1. Mg<sub>2</sub>NiO<sub>3</sub> (11-20) surface (P-3m1), 7.5 Å film: MACE-MPA-0 (machine-learned potential) surface energy 2.00 J/m²
2. ScCoNiGe<sub>2</sub> (100) surface (I-4m2), 3.8 Å film: PBEsol mean distance to the nearest neighbour 2.280 Å, distance between the film's outermost nuclei 3.470 Å, shortest distance between two atoms 2.251 Å
3. MoRh<sub>2</sub>Cu (I4/mmm): SevenNet-l3i5 (machine-learned potential) bulk modulus 203 GPa
4. A15 Mo3Si (Pm-3n), Cu substituting for Mo, 1 in 24: PBEsol substitution energy 1.88 eV